First-principles data

RuCp2 adsorbed on InP(100)-(2×2), ending in P dimers with one H each, molecularly adsorbed at 0.72 per nm²
functional: ωB97M-V//r²SCAN+rVV10
remark: not checked against measurements
E_ads (negative for stable adsorption): -0.77 eV

Ga-Zn-O in the amorphous phase (Ga:Zn at. ratio 1:2), Zn atom (bonded to 4 O; 3.55 Å from the defect) at an O vacancy holding one H (charge +1; as H on metal; the missing O was bonded to 1 Ga and 2 Zn; nearest metals Ga at 1.7 Å, Zn at 2.0 Å, Zn at 2.1 Å, Ga at 3.0 Å and Zn at 3.4 Å)
functional: LAK on r²SCAN geometries
remark: such values missed their lab check; a learned potential made the glass
zinc-67 quadrupolar coupling C_Q: 19.6 MHz